DFT results

With WC, we obtain for TiPtPd2 in P4/mmm (remark: doubtful: the average over energy may be far from the value at the Fermi level itself, and can even change the other way) a density of states within about 0.4 eV of the Fermi level of 0.717 states/eV per atom.
Calculations on the (100) surface of BaLaNO in Pca21 (3.7 Å film) with HSE06 yield a calculated smallest direct gap of 1.298 eV.
Calculations on Nb8Ir in Fmmm with r²SCAN yield a lattice constant a of 4.613 Å, a lattice constant b of 9.827 Å and a lattice constant c of 13.83 Å.
Calculations on the (010) surface of Mg2La3Au3Sn in Amm2 (6.5 Å film) with PBEsol yield a density of states within about 0.2 eV of the Fermi level of 0.994 states/eV per atom.